We ran HSE06 on r2SCAN geometries on the O atom (of those within 4 Å) whose 1s level changes most at an O vacancy holding one H (charge -1; with two electrons trapped on metals) in amorphous ternary oxide containing indium and zinc in a mole ratio of 1 to 5 (remark: such values missed their lab check; a learned potential made the glass; most sites may ionize in a larger cell; some sites include a lasting rearrangement of the glass; most sites are probably less stable than at charge +1) and found that its magnitude of the ¹⁷O quadrupole coupling constant C_Q (e²qQ/h), mean of 6 sites bonded to 4 Zn is 2.74 MHz.
When the O atom (of those within 4 Å) whose 1s level changes most at an O vacancy holding one H (charge +1) in amorphous ternary oxide containing gallium and zinc in a mole ratio of 1 to 1 is calculated with HSE06 on r2SCAN geometries (remark: such values missed their lab check; a learned potential made the glass; some sites include a lasting rearrangement of the glass), the magnitude of the ¹⁷O quadrupole coupling constant C_Q (e²qQ/h), mean of 4 sites bonded to 3 Ga is 5.27 MHz and the mean magnitude of the ¹⁷O quadrupolar coupling constant C_Q over the 4 sites coordinated by 1 Ga and 2 Zn is 5.22 MHz.
When the O atom (of those within 4 Å) whose 1s level changes most at an O vacancy holding one H (charge +1) in amorphous oxide with a metal composition of In:Ga:Zn = 1:4:1 is calculated with LAK on r2SCAN geometries (remark: such values missed their lab check; a learned potential made the glass; some sites include a lasting rearrangement of the glass), the mean absolute nuclear quadrupole coupling constant C_Q of oxygen-17 across 24 sites is 4.58 MHz, the lower end of the range of ¹⁷O C_Q magnitudes across 24 sites is 2.28 MHz, the unsigned ¹⁷O QCC (C_Q), max. over 24 sites is 6.39 MHz, the ¹⁷O NQCC (C_Q) magnitude scatter (1σ, N = 24 sites) is 1.09 MHz, the mean magnitude of the ¹⁷O quadrupolar coupling constant C_Q over the 3 sites coordinated by 2 Ga and 1 Zn is 4.57 MHz and the magnitude of the ¹⁷O quadrupole coupling constant C_Q (e²qQ/h), mean of 9 sites bonded to 3 Ga is 5.39 MHz.
When the O atom (of those within 4 Å) whose 1s level changes most at an O vacancy (charge 0) in amorphous In-Ga oxide (In:Ga = 3:1) is calculated with r2SCAN (remark: such values missed their lab check; a learned potential made the glass; some sites may ionize in a larger cell; some sites aren't minima in HSE06; some sites include a lasting rearrangement of the glass), the mean magnitude of the ¹⁷O quadrupolar coupling constant C_Q over the 3 sites coordinated by 3 In and 1 Ga is 2.17 MHz, the magnitude of the ¹⁷O quadrupole coupling constant C_Q (e²qQ/h), mean of 5 sites bonded to 4 In is 2.13 MHz and the mean magnitude of the ¹⁷O quadrupolar coupling constant C_Q over the 3 sites coordinated by 1 In and 2 Ga is 4.81 MHz.
When the O atom (of those within 4 Å) whose 1s level changes most at an O vacancy holding one H (charge -1; with two electrons trapped on metals) in a-InGaZnO4 cooled at a rate of 3 × 10¹² K/s is calculated with LAK on r2SCAN geometries (remark: such values missed their lab check; a learned potential made the glass; some sites may ionize in a larger cell; some sites include a lasting rearrangement of the glass; most sites are probably less stable than at charge +1), the mean absolute nuclear quadrupole coupling constant C_Q of oxygen-17 across 29 sites is 3.74 MHz, the lower end of the range of ¹⁷O C_Q magnitudes across 29 sites is 1.58 MHz, the unsigned ¹⁷O QCC (C_Q), max. over 29 sites is 5.86 MHz, the ¹⁷O NQCC (C_Q) magnitude scatter (1σ, N = 29 sites) is 1.23 MHz, the mean magnitude of the ¹⁷O quadrupolar coupling constant C_Q over the 3 sites coordinated by 2 Ga and 1 Zn is 3.81 MHz and the mean magnitude of the ¹⁷O quadrupolar coupling constant C_Q over the 3 sites coordinated by 1 Ga and 2 Zn is 4.93 MHz.
We ran LAK on r2SCAN geometries on the O atom (of those within 4 Å) whose 1s level changes most at an O vacancy (charge +2) in amorphous In-Ga-Zn oxide (In:Ga:Zn = 10:1:1) (remark: such values missed their lab check; a learned potential made the glass; some sites aren't minima in HSE06; some sites include a lasting rearrangement of the glass) and found that its mean absolute nuclear quadrupole coupling constant C_Q of oxygen-17 across 33 sites is 3.09 MHz, its lower end of the range of ¹⁷O C_Q magnitudes across 33 sites is 0.41 MHz, its unsigned ¹⁷O QCC (C_Q), max. over 33 sites is 5.95 MHz, its ¹⁷O NQCC (C_Q) magnitude scatter (1σ, N = 33 sites) is 1.31 MHz, its ¹⁷O NQCC magnitude abs(C_Q), averaged over the 3 sites where it is bonded to 2 In, 1 Ga and 1 Zn is 3.04 MHz and its magnitude of the ¹⁷O quadrupole coupling constant C_Q (e²qQ/h), mean of 6 sites bonded to 3 In is 4.10 MHz.
We ran r2SCAN on the O atom (of those within 4 Å) whose 1s level changes most at an O vacancy holding one H (charge +1) in amorphous oxide with a metal composition of In:Ga:Zn = 2:1:1 (remark: such values missed their lab check; a learned potential made the glass; some sites include a lasting rearrangement of the glass) and found that its mean magnitude of the ¹⁷O quadrupolar coupling constant C_Q over the 5 sites coordinated by 3 In and 1 Ga is 2.25 MHz.
We ran LAK on r2SCAN geometries on the O atom (of those within 4 Å) whose 1s level changes most at an O vacancy (charge 0) in amorphous oxide with a metal composition of In:Ga:Zn = 5:1:6 (remark: such values missed their lab check; a learned potential made the glass; some sites may ionize in a larger cell; some sites include a lasting rearrangement of the glass) and found that its mean magnitude of the ¹⁷O quadrupolar coupling constant C_Q over the 5 sites coordinated by 1 In and 3 Zn is 2.55 MHz.
When the O atom (of those within 4 Å) whose 1s level changes most at interstitial H (charge -1) in amorphous oxide with a metal composition of In:Ga:Zn = 3:1:2 is calculated with LAK on r2SCAN geometries (remark: such values missed their lab check; a learned potential made the glass; some sites aren't minima in HSE06; some sites include a lasting rearrangement of the glass; most sites probably have a lower form), the mean absolute nuclear quadrupole coupling constant C_Q of oxygen-17 across 28 sites is 3.62 MHz, the lower end of the range of ¹⁷O C_Q magnitudes across 28 sites is 1.43 MHz, the unsigned ¹⁷O QCC (C_Q), max. over 28 sites is 5.98 MHz and the ¹⁷O NQCC (C_Q) magnitude scatter (1σ, N = 28 sites) is 1.09 MHz.
When the O atom (of those within 4 Å) whose 1s level changes most at interstitial H (charge -1) in amorphous In-Ga-Zn oxide (In:Ga:Zn = 1:3:2) is calculated with r2SCAN (remark: such values missed their lab check; a learned potential made the glass; some sites aren't minima in HSE06; some sites include a lasting rearrangement of the glass; most sites probably have a lower form), the ¹⁷O NQCC magnitude abs(C_Q), averaged over the 3 sites where it is bonded to 1 In, 2 Ga and 1 Zn is 2.22 MHz, the ¹⁷O NQCC magnitude abs(C_Q), averaged over the 6 sites where it is bonded to 1 In, 1 Ga and 1 Zn is 4.26 MHz and the ¹⁷O NQCC magnitude abs(C_Q), averaged over the 4 sites where it is bonded to 1 In, 1 Ga and 2 Zn is 2.83 MHz.
When the O atom (of those within 4 Å) whose 1s level changes most at interstitial H (charge -1) in amorphous In-Ga-Zn oxide (In:Ga:Zn = 5:1:3) is calculated with r2SCAN (remark: such values missed their lab check; a learned potential made the glass; some sites include a lasting rearrangement of the glass; most sites probably have a lower form), the mean magnitude of the ¹⁷O quadrupolar coupling constant C_Q over the 3 sites coordinated by 3 In and 1 Zn is 2.20 MHz and the ¹⁷O NQCC magnitude abs(C_Q), averaged over the 3 sites where it is bonded to 1 In, 1 Ga and 2 Zn is 2.34 MHz.
We ran LAK on r2SCAN geometries on a hydroxyl's O at an O vacancy holding two H (charge +2) in amorphous ternary oxide containing indium and gallium in a mole ratio of 1 to 1 (remark: such values missed their lab check; a learned potential made the glass; some sites aren't minima in HSE06) and found that its mean absolute nuclear quadrupole coupling constant C_Q of oxygen-17 across 8 sites is 6.19 MHz, its lower end of the range of ¹⁷O C_Q magnitudes across 8 sites is 5.42 MHz, its unsigned ¹⁷O QCC (C_Q), max. over 8 sites is 7.56 MHz and its ¹⁷O NQCC (C_Q) magnitude scatter (1σ, N = 8 sites) is 0.79 MHz.